Simulation summary

At the r2SCAN meta-GGA level, B11 TiAg in P4/nmm, No. 129 shows a c33 of 156.5 GPa, a c44 of 63.07 GPa, a Voigt-Reuss-Hill Poisson ratio ν_VRH of 0.321, a longitudinal acoustic velocity (polycrystalline average) of 4.842 km/s, a polycrystalline shear wave velocity of 2.486 km/s and a θD from the mean sound velocity of 321.4 K.